Calculated properties

r2SCAN+rVV10 run on ilmenite-type NdInO3, stress-free, space group R-3 (remark: not checked against measurements; the ilmenite-type cell's phonons weren't tested) finished: mean distance between neodymium and its coordinating neighbours = 2.372 Å, effective number of neighbours coordinating neodymium = 5.7, mean distance between indium and its coordinating neighbours = 2.197 Å, effective number of neighbours coordinating indium = 5.9